Calculated properties

[HSE06] 4H-SiC (P6_3mc), P–C complex (P_Si–C_i), 4H structure, Si h-site, defect charge +1, spin state S = 1, approximate point group Cs: N↑ − N↓ summed over all C atoms = 1.65 electrons, N↑ − N↓ summed over all P atoms = 0.09 electrons, N↑ − N↓ summed over all Si atoms = 0.26 electrons